- Al$_2$O$_3$/Al$_{0.25}$Ga$_{0.75}$N(0001) interface with a nearby oxygen vacancy, 1.1 Å into the amorphous Al2O3 from interface 1, the Ga face, (0001), of Al0.25Ga0.75N against Al2O3, total charge +2, reaction: H in the O vacancy + H on a nearby anion → the vacancy + H2: r2SCAN + harmonic transition-state theory (remark: one path at one site in one model; only H's modes are counted, with one too many at the saddle; no tunnelling; not checked against measurements) kinetic isotope effect on the reverse rate, hydrogen over deuterium (at 125 °C) 1.2, kinetic isotope effect on the reverse rate, hydrogen over deuterium (at 400 °C) 1.2